{"compound": "interstitial O near the a-HfO2/a-Al2O3 interface", "system": "0.1 Å into amorphous Al2O3 from interface 2, bonded to 1 Al + 2 Hf + 1 O at charge 0 and to 1 Al + 2 Hf at charge -2", "method": "TASK", "remark": "one site in one model; shallow levels aren't counted", "equilibrium charge state for E_F = E_VBM of a-HfO2 [e]": 0.00, "thermodynamically stable charge state for E_F at the a-HfO2 CBM [e]": -2}
{"compound": "amorphous mixed oxide of indium, gallium and zinc in the atomic proportions 1:4:1", "system": "O atom (bonded to 1 In, 2 Ga and 1 Zn; 2.37 Å from the defect) at an O vacancy (charge +2; the missing O was bonded to 1 In, 2 Ga and 1 Zn; nearest metals Ga at 1.9 Å, Zn at 2.2 Å, In at 2.3 Å, Ga at 2.4 Å and Ga at 3.5 Å)", "method": "LAK on r2SCAN geometries", "remark": "such values missed their lab check; a learned potential made the glass; includes a lasting rearrangement of the glass", "¹⁷O C_Q [MHz]": 3.02}
{"compound": "Ge", "space_group": "Fd-3m", "system": "ordered alloy with Sn on 1 of 16 Ge sites, neutral Ge15Sn cell of symmetry F-43m, in shear on (111) along [11-2], other stresses relaxed", "method": "DFT (PBEsol)", "shear force per unit deformed area at 1.4% shear strain [GPa]": 0.50, "shear force per unit deformed area at 3.5% shear strain [GPa]": 1.22, "shear force per unit deformed area at 7% shear strain [GPa]": 2.28, "shear force per unit deformed area at 10.5% shear strain [GPa]": 3.12, "shear force per unit deformed area at 14% shear strain [GPa]": 3.72, "shear force per unit deformed area at 17.5% shear strain [GPa]": 4.14}
{"compound": "Si vacancy with added H near the interface of SiO2 on Si(001) (model 2)", "system": "d_int = 2.7 Å (in Si, from interface #1)", "method": "TASK", "remark": "one site in one model; shallow levels aren't counted", "stable defect charge at E_F − E_V = 0, with E_V that of Si [e]": 0.00, "equilibrium defect charge for the Fermi level at E_C of Si [e]": -1}
{"compound": "Ti5Si3", "space_group": "P6_3/mcm", "system": "chromium-for-silicon substitution (Cr_{Si})", "method": "PBEsol on r2SCAN geometries", "remark": "not checked against measurements", "defect formation energy of dissolved Cr, chemical potentials fixed by bulk Cr and bulk Si [eV]": 3.22}
{"compound": "diamond cubic Si", "system": "defect pair of a substitutional germanium dopant and a substitutional gold dopant (Ge_{Si}–Au_{Si}), spin-polarized, total moment 3 μB at charge state 0 and 2 μB at charge state -1, not the lowest-energy structure but a metastable one at charge state -1", "method": "HISS", "remark": "the spin is unsure; the pair isn't bound at some charges; this method missed its lab check", "(0/-) charge transition level above the VBM [eV]": 0.95, "(0/-) charge transition level below the CBM [eV]": 0.47}
{"compound": "gaseous Se(OMe)2", "system": "name: dimethoxoselenium", "method": "binary-encounter-Bethe (BEB) theory on G0W0 levels//ωB97X-D3(BJ)", "remark": "not checked against measurements", "electron energy at the peak of the ionisation cross section [eV]": 76}
{"compound": "Al(111) (clean surface)", "system": "ordered monolayer of the thiol C10H5F17S (R-SH → RS* + ½ H2, R = 1H,1H,2H,2H-perfluorodecyl), 3.63 × 10¹⁴ molecules/cm², 1 per cell", "method": "r2SCAN+rVV10 on rev-vdW-DF2 geometries", "remark": "this kind of calculation missed its lab check; such changes were mostly too negative; a thicker slab binds a little more weakly", "work-function modification Δϕ due to the coating [eV]": 0.42}
{"compound": "ZB AlN containing 12.5% strontium and 12.5% titanium (cation basis)", "system": "cell and ions relaxed to zero stress, single Al36Sr6Ti6N48 SQS cell", "method": "DFT (r2SCAN)", "remark": "not checked against measurements", "cell length a [angstrom]": 4.540}
{"compound": "SiH2I2* on CO-precovered Si-terminated t-WSi2(112) (9.6 CO per nm²)", "system": "surface cell area 1.24 nm²", "method": "rev-vdW-DF2", "remark": "the surface itself rearranges; the layer rearranges into a lower form than its reference; an adsorbed state may be short-lived; the layer has a lower arrangement that the search missed; the search may have missed a lower arrangement of the layer; may include a further rebuilding of the surface; the layer is metastable", "net adsorbate charge (Bader partitioning of the electron density) [e]": 0.22, "ΔΦ_ads [eV]": -0.68, "largest harmonic frequency of the adsorbed species [cm^-1]": 2231}
{"compound": "W diffusion along the coincidence-site-lattice interface between Mo(110) and β-Si3N4(0001)", "system": "15:2 supercell match, relative rotation 19.5°, with the strain (3.6% and 1.5%) applied to Si3N4", "method": "RPBE", "remark": "the same calculation in r2SCAN missed its lab check; an idealized interface", "E_a along [-111], with any defect formation energy included [eV]": 3.69, "E_a along [1-12], with any defect formation energy included [eV]": 3.69, "minimum activation energy over directions, referenced to bulk diffusion [eV]": -0.52, "lowest grain-boundary diffusion activation energy relative to bulk, including the segregation energy [eV]": -0.55}
{"compound": "amorphous Ga-Zn oxide (Ga:Zn = 5:1)", "system": "O atom (bonded to 2 Ga and 1 Zn; 2.51 Å from the defect) at interstitial H (charge -1; as H on metal; nearest metals Zn at 1.7 Å, Ga at 1.7 Å, Zn at 2.5 Å, Ga at 2.9 Å and Ga at 3.1 Å)", "method": "HSE06 on r2SCAN geometries", "remark": "such values missed their lab check; a learned potential made the glass; usually not the lowest form at this charge", "¹⁷O C_Q [MHz]": 4.86}
{"compound": "reaction of SiH3N(CH3)2 with (CH3)3CNH2 to form SiH3NHC(CH3)3 and HN(CH3)2 in the gas phase", "method": "r2SCAN-D4//ωB97X-D3(BJ)", "remark": "the same calculation in ωB97M-V missed its lab check on activation energies", "ΔH‡ (298 K, singlet path, vs. separated reactants) [kJ mol⁻¹]": 89.4}
{"compound": "amorphous mixed oxide of indium, gallium and zinc in the atomic proportions 3:1:1", "system": "Ga atom (bonded to 4 O; to 5 O without the defect; 2.11 Å from the defect) at an O vacancy (charge +2; the missing O was bonded to 2 In and 1 Ga; nearest metals Ga at 2.1 Å, In at 2.2 Å, In at 2.3 Å, In at 3.2 Å and Zn at 3.3 Å)", "method": "DFT (r2SCAN)", "remark": "such values missed their lab check; a learned potential made the glass; includes a lasting rearrangement of the glass; the sign means little, as η is near 1", "C_Q(⁷¹Ga) [MHz]": 7.9, "electric field gradient asymmetry parameter": 0.97}
{"compound": "transition state of the gas-phase ligand metathesis of SiHCl3 with SiF4 yielding SiHCl2F and SiClF3", "system": "singlet PES", "method": "ωB97X-D3(BJ)", "breaking silicon–chlorine bond distance [angstrom]": 2.32, "bond order (Mayer) of the Si–Cl bond undergoing cleavage": 0.65, "breaking silicon–fluorine bond distance [angstrom]": 1.88, "bond order (Mayer) of the Si–F bond undergoing cleavage": 0.57, "r_Si–F (forming bond) [angstrom]": 1.83, "Mayer bond order between the bond-forming Si and F atoms": 0.62}
{"compound": "amorphous SiO2 of low density", "system": "reaction Si-O + H2 → Si-H + H-O of one molecule with one Si-O bond, at one 1.63 Å bond picked for a low transition state, with the attacked Si bonded to 4 O, and the leaving O to 2 Si at an angle of 125° to the bond", "method": "r2SCAN on r2SCAN+rVV10 geometries", "remark": "not checked against measurements; the glass is a bond-switching model", "energy of the unreacted molecule adjacent to the bond vs. the isolated molecule and guest-free glass [eV]": -0.03}
{"compound": "substitutional F at the O site in a-InGaZnO with In:Ga:Zn = 1:2:1", "system": "O site originally coordinated by Ga (1.84 Å), Zn (1.92 Å) and In (2.10 Å)", "method": "HISS", "remark": "a learned potential made the glass; not checked against measurements; one site in one model; includes a lasting rearrangement of the glass", "O-vacancy filling reaction energy vs. ½F2 (q_empty = 0, q_filled = +1, E_F at CBM, favorable below zero) [eV]": -4.98}
{"compound": "Si3Ge (P-4m2) with Sn on 1.04% of the Si sites (3.8×10²⁰ cm⁻³)", "system": "ordered alloy, periodic array of neutral dopants, site beside 2 Si and 2 Ge, at the undoped r2SCAN lattice, site symmetry mm2, no spin-orbit coupling", "method": "HSE06 on r2SCAN geometries", "remark": "not checked against measurements; another form is close in energy, and other methods may prefer it", "impurity potential seen by electrons 0.21 eV from E_C at a crystal momentum transfer of 0.57 Å⁻¹ (rms matrix element × V_cell) [eV Å³]": 16}
{"compound": "thermal ALD of CuAl2 on Al/Cu-terminated θ-CuAl2(101) from Cu(hfac)2, then Al(CH3)2Cl, then H2", "system": "doses: 10 Pa for 2 s then 100 Pa for 10 s then 100 Pa for 10 s, with 5 s purges, hfac: hexafluoroacetylacetonate", "method": "a mean-field microkinetic model on optB88-vdW//rev-vdW-DF2 (worse than guessing on published processes)", "remark": "this model missed its lab check; the precursor already loosens a ligand as it lands; the model has no sink for the precursor's carbon, so any that stays limits growth; some by-products' volatility is assumed; saturation is unsure, as dense layers rebuild the surface; no growth of CuAl2, with solid C favoured; that may be false, as this functional puts deposition too far uphill; not yet steady", "net Al gain per ALD cycle at a substrate temperature of 200 °C [atoms/nm²]": -0.030, "net Cu gain per ALD cycle at a substrate temperature of 200 °C [atoms/nm²]": -0.012}
{"compound": "cleavage of the Si–Si bond in the Si cluster model Si(SiH3)(OH)2-SiH3 by aqueous OH⁻", "system": "no additional explicit H2O molecules, 1 mol/L etchant, associative route", "method": "ωB97M-V/SMD//B3LYP-D4", "remark": "this method missed its lab check; with so few waters the separated reactants lie too high, so the etchant seems too reactive", "relative Gibbs energy of the pre-reactive complex (25 °C, separated reactants as zero) [kJ mol⁻¹]": -55.5, "G(TS1) − G(separated reactants) for Si–O formation at 25 °C [kJ mol⁻¹]": -3.3, "G(first intermediate, adduct) − G(separated reactants) at 25 °C [kJ mol⁻¹]": -46.4, "ΔG_TS2 (Si-Si breaking, T = 25 °C, relative to the free reactants) [kJ mol⁻¹]": -46.3, "Gibbs free energy of the second intermediate (bond cleaved, new group on the central atom) relative to the separated reactants at 25 °C [kJ mol⁻¹]": -77.5, "G(TS3, H transfer) − G(isolated reactants) at 25 °C [kJ mol⁻¹]": -70.7}
{"compound": "Si3Ge (P-4m2) with Mn on 6.25% of the Ge sites (7.5×10²⁰ cm⁻³)", "system": "ordered alloy, periodic array of neutral dopants, at the undoped r2SCAN lattice, no spin-orbit coupling", "method": "DFT (r2SCAN)", "remark": "not checked against measurements; the valence band edge is ill-defined", "ε̄_d(min) − E_V of the Mn d level in the conduction band, minority spin [eV]": 1.41, "minority-spin Mn d resonant band minimum in the conduction band relative to the VBM [eV]": 0.61, "highest energy of the minority-spin Mn d-like states in the conduction band above the top of the valence band [eV]": 2.44, "minority-spin Mn d-level occupancy in the CB [%]": 0.0, "Mn-projected weight of the minority-spin Mn d level within the conduction band [%]": 47}
{"compound": "monoclinic HfO2", "space_group": "P21/c", "system": "Zr on Hf's site next to a vacancy of O, charge -1, spin 1/2, on the O site with 4 Hf at a mean 2.20 Å, about C1 symmetry, nucleus: Hf with 6 O at 2.05 to 2.25 Å, 3.36 Å from the atom with the most spin", "method": "DD-PBE0 on HSE06 geometries", "remark": "hardly checked against measurements for such a metal; the orbital term is left out, and may be large; the isotropic part lacks core polarization", "isotropic component of the ¹⁷⁷Hf hyperfine tensor [MHz]": 38.2, "¹⁷⁷Hf anisotropic hyperfine parameter b (A∥ = a + 2b) [MHz]": 4.13}
{"compound": "ordered Hf0.5Zr0.5O2", "space_group": "Pc", "system": "defect pair of a fluorine-for-oxygen substitution and an aluminum-for-zirconium substitution (F_{O}–Al_{Zr}), ordered alloy, ground-state structure in each charge state", "method": "DD-r2SCAN", "remark": "not checked against measurements", "relaxation volume for q = -2, E_F at the VBM [Å3]": 2.5, "relaxation volume of the defect with charge -2, electron chemical potential at the CBM [Å3]": -1.8, "strain derivative of the defect formation energy, dE_f/dε, for biaxial tension in the (001) plane, q = -2, E_F at the VBM [meV/%]": -1, "dE^f/dε under [100] uniaxial tension, charge state -2, E_F = E_V [meV/%]": 16}
{"compound": "α-AlF3(01-12) at its sixfold-coordinated site", "system": "ligand transfer F* + AlCl(CH3)2 → CH3* + AlFCl(CH3), which hands CH3 to a top Al atom (originally bonded to 6 F; already with 1 CH3 in place of as many F), 1.92 nm² surface cell", "method": "rev-vdW-DF2//r2SCAN+rVV10", "remark": "r2SCAN+rVV10 missed its lab check on barriers; a lower path may exist", "activation barrier relative to the adsorbed state [eV]": 2.10, "E_TS relative to the separated reactants [eV]": 0.23, "reverse barrier from the adsorbed products [eV]": 0.53}